CsCl-type TiZn
functional: PET-MAD-S 1.6 (machine-learned potential)
volume: 15.3 Å³/atom

CdCl2-type NiCl2 [R-3m], 2D sheet, 3 layers thick
functional: LDA
ionization potential: 6.27 eV

orthorhombic In3Ga2P5 [Imm2]
functional: PBE
electron effective mass: 0.06 m_e

hexagonal Ga3NO3 [P6_3/m]
functional: PBEsol
volume: 13.1 Å³/atom